Computed values

Crystal; Symmetry; System; Theory; Remark; Computed LDA band gap [eV]; experiment
KNaCaLu4O8; P21/m; compare: mixture; DFT-LDA; -; 3.86; -
NaHg2; P6/mmm, No. 191; compare: elements; DFT-LDA; -; 0.00; band gap = 0 eV (hexagonal, a metal, no gap)
ordered K0.5Li0.5Pt2Al4; R-3m, No. 166; compare: mixture; DFT-LDA; -; 0.00; -
Pt5Ga3; Cmmm; compare: mixture; DFT-LDA; -; 0.00; -
NiTe3; P-3m1, No. 164; compare: mixture; DFT-LDA; -; 0.00; -
Sc4V6C9; Cm, No. 8; compare: mixture; DFT-LDA; -; 0.00; -
Mo3Ge2Si4; Fmmm, No. 69; compare: mixture; DFT-LDA; -; 0.00; -
Pt3Sn2; Cmcm, No. 63; compare: mixture; DFT-LDA; -; 0.00; -
ZrAl2Ge; I4/mmm; compare: mixture; DFT-LDA; -; 0.00; -
Pb2MnO4; P42/mbc, No. 135; compare: mixture; DFT-LDA; -; 0.17; -
CsTa3Si6N12; P-62m, No. 189; compare: mixture; DFT-LDA; -; 0.00; -
MgZrNi3ZnSb3; Cm, No. 8; compare: mixture; DFT-LDA; -; 0.00; -
TbLuBr3; C2/m, No. 12; compare: mixture; DFT-LDA; 4f levels left out; 0.40; -